Simulation summary

At the PBEsol level, Mo5Ru3Ni2 (Cm) (at 2.5 GPa) shows a computed band gap of 0.0 eV. At the BLYP level, ordered Sn₀.₄Si₀.₂Ge₀.₄ (R3m, no. 160) shows a computed band gap of 0.0 eV. At the HSE06+D3 level, ZrSn₂PtSe₈ (P2/m, no. 10) shows a computed band gap of 0.9 eV. At the PBEsol level, Pt7Ni4 (P-1) (-1% biaxial strain in the (010) plane) shows a computed band gap of 0.0 eV. At the PBEsol level, Zr₄Ti₂BSb₂ (Amm2, no. 38) (+1% isotropic strain within the (100) plane) shows a computed band gap of 0.0 eV. At the SOGGA11 level, Zr₂AgNi₃In₂ (P-4m2, no. 115) shows a computed band gap of 0.0 eV. In the lab, CuCNS (β, R3m) shows an optical gap of 3.6 eV (p-type, absorption edge at 345 nm, diffuse reflectance). According to GLLB-SC, β-CuCNS (R3m, no. 160) (-3% (10-10) biaxial strain, out-of-plane dimension fixed) has a computed band gap of 3.9 eV. According to r2SCAN+rVV10, cubic perovskite potassium cadmium fluoride has a computed band gap of 3.7 eV. At the HISS+SOC level, C₂₆H₈I₂F₁₄N₂O₄ (P-1, no. 2) shows a computed band gap of 2.6 eV. According to rSCAN, Al₂BN₂P (P3m1, no. 156) has a computed band gap of 0.0 eV. According to PBE0, CaSbO₃ (R-3, no. 148) (+4.5% shear deformation between [11-20] and [0001]) has a computed band gap of 3.2 eV. At the HSEsol level, Sc₃AuIn₂ (P4/mmm, no. 123) shows a computed band gap of 0.0 eV. At the HSEsol+SOC level, C₈H₈I₄ (P2₁/c, no. 14) (same cell size and shape as C₈H₈Br₄) shows a computed band gap of 3.3 eV. According to SOGGA, NiSeTe (P2₁3, no. 198) (under an applied pressure of 5 GPa) has a computed band gap of 0.0 eV. At the HSE06+D3 level, C₅N₄ (R3c, no. 161) (+4.5% shear deformation between [1-100] and [11-20]) shows a computed band gap of 7.6 eV. In the lab, unstrained Nb2O5 (phase not stated) shows a band gap of 3.49 eV. According to PBEsol, niobium(V) oxide (Nb₂O₅) (C2/m, no. 12) (+1.12% shear deformation between [100] and [010]) has a computed band gap of 2.6 eV.